CaLaSb (space group No. 139)
functional: r2SCAN+rVV10
highest NQR line (La): 1.24 MHz
field gradient Vzz (Sb): -0.87 ×10²¹ V/m²
quadrupole coupling size (Sb): 11.4 MHz
highest NQR line (Sb): 3.42 MHz

YMgAu2Ga2 (space group P-3m1)
functional: r2SCAN
highest NQR line (Au): 149 MHz

Ga2Ir2Li2TaTi (space group No. 115)
functional: r2SCAN
highest NQR line (Ir): 41.1 MHz

ScRuIr2B (space group P4/mmm)
functional: r2SCAN
highest NQR line (B): 0.043 MHz

Ca2RuIr3Ge4 (space group P-4m2)
functional: r2SCAN
highest NQR line (Ru): 21.0 MHz